DFT results

Within r2SCAN+rVV10, Ce3Au3Bi4 (space group I-43d) (remark: the magnetic order is undecided) is found to have a net magnetic moment of 0.30 μB per atom.

Within DFT (r2SCAN), orthorhombic Ta₄O₇Cl₅ (space group Pmmm, #47) is found to have a net magnetic moment of 0.00 μB per atom.

Within DFT (r2SCAN), Na5Ru3O10 (space group C2/m) is found to have a net magnetic moment of 0.00 μB per atom.

Within r2SCAN0, low-cristobalite gallium phosphate is found to have a net magnetic moment of 0.00 μB per atom.

BaNiC2 (space group I-4m2) was studied in r2SCAN+rVV10, where its net magnetic moment equals 0.00 μB per atom.

La4NiSb2As2 (space group P63/mmc) was studied in DFT (r2SCAN), where its net magnetic moment equals 0.00 μB per atom.

cubic Mg₂TlRbF₆ (space group Fm3̄m, #225) was studied in r2SCAN0, where its net magnetic moment equals 0.00 μB per atom.

Within r2SCAN+rVV10, trigonal Cd₄Pb₃Te₂I₁₀ (space group P3̄m1, #164) is found to have a net magnetic moment of 0.00 μB per atom.